Computed values

| Formula | Space group | System | Method | Remark | Nominal tensile strain at the stress maximum [%] |
|---|---|---|---|---|---|
| Ta | Im-3m | in tension along [111], other stresses relaxed | GGA-PBEsol | not checked against measurements; in r2SCAN an instability sets in before the peak | 35 |
| gallium(III) oxide | C2/m, No. 12 | beta gallium oxide type, a longest, b shortest, beta = 104 deg, stretched along [10-1] with all other strains free to relax | RPBE | not checked against measurements; in r2SCAN an instability sets in before the peak | 7.5 |
| carbon | P6₃/mmc, No. 194 | graphite-type structure, uniaxial tension along [2-1-10], all other stress components relaxed | r2SCAN+rVV10 | not checked against measurements | 30 |
| silicon carbide | F-43m, No. 216 | stretched along [111], otherwise unconstrained | r²SCAN | not checked against measurements | 15 |
| gold | Fm-3m, No. 225 | stretched along [110], otherwise unconstrained | RPBE | not checked against measurements; so low a stress is rough, and there may be a later peak | 5.0 |
| copper | Fm-3m, No. 225 | stretched along [221], otherwise unconstrained | GGA-PBEsol | not checked against measurements | 6.7 |
| ruthenium aluminide | Pm-3m, No. 221 | stretched along [110], otherwise unconstrained | r²SCAN | not checked against measurements; run without spin, though a magnetic state lies lower at the highest stress; in r2SCAN an instability sets in before the peak | 27.5 |